Calculated properties

| crystal | system | method | remark | overall kinetic barrier for reaction and desorption (largest cumulative climb between any state and a later one) [eV] |
|---|---|---|---|---|
| hydroxylated wurtzite ZnO(0001) surface with a bridging OH density of 5.6 nm⁻² | reaction OH* + H2S → SH* + H2O (surface group's replacement), cell cross-section 1.08 nm² parallel to the surface | rev-vdW-DF2//r²SCAN+rVV10 | not checked against measurements; a barrierless path may exist; a higher saddle may lie on the way; other bonds change too; the polar slab has an unscreened field; the product isn't quite the equation's; the saddle covers only a later part of the step | 0.86 |